r2SCAN+rVV10 predicts that the reaction C2H5* → H* + C2H4(g) (β-hydride elimination; the group's β H atom goes to a surface Si atom that is two bonds from its site) at the two atoms of one dimer (Si-C2H5 and Si-H) on otherwise adsorbate-free Si(001)-(2×1) (2.36 nm² surface cell) has a transition-state interatomic distance of the H–Si bond made in the reaction of 1.54 Å, a transition-state interatomic distance of the C–H bond broken in the reaction of 2.06 Å, a TS bond length of the shorter of the two Si–C bonds that are cleaved of 2.10 Å, a TS bond length of the longer of the two Si–C bonds that are cleaved of 3.02 Å and a lower bound on ν_imag at the transition state of 393 cm^-1.
HSE06-D3(BJ)//r2SCAN+rVV10 predicts that the reaction [CH3O3S]* + MoCl5 → Cl* + [CH3O3S]MoCl4 at a full inhibitor layer of methanesulfonic acid (bound by MeSO3H + NH2* → CH3SO3* + NH3; 3.4 per nm²), less one molecule per cell, on amorphous Si3N4 with 4.3 NH2 and 4.3 NH per nm² (1.16 nm² cell) (remark: not checked against measurements; from a constrained structure, not a true saddle; its edge-sharing tetrahedra may be unusually reactive; one patch of a glass that a learned potential made; the slab has a lower form) has a ΔE‡ relative to the separated reactants of 1.87 eV and an Ea from the adsorbed state of 3.06 eV.